Calculated properties

According to r²SCAN, the (11-23) surface of TiSnB2O3N2 [P312] has an E_surf of 1.3 J m-2.

At the r²SCAN level, a (0001) slab of Hf5 Mg3 O13 [R-3] shows an E_surf of 1.3 J m-2.

At the r²SCAN level, a (001) slab of As3 C12 F32 N12 Re1 [P1] shows an E_surf of 0.0 J m-2.

At the r²SCAN level, the (010) surface of Cs2NaGdHF5 [Amm2] shows an E_surf of 0.4 J m-2.

According to r²SCAN, a (001) slab of Ba1 Pd2 Sn1 [Pmmn] has an E_surf of 0.5 J m-2.

According to r²SCAN, a (100) slab of F3 H2 N1 Zn2 [P21] has an E_surf of 0.5 J m-2.

At the r2SCAN+rVV10 level, a (0001) slab of Bi1 Rb1 Te2 Y2 [P-3m1] shows an E_surf of 0.5 J m-2.

At the r²SCAN level, a (311) slab of zirconium dialuminide (ZrAl2) [Fd-3m] shows an E_surf of 1.8 J m-2.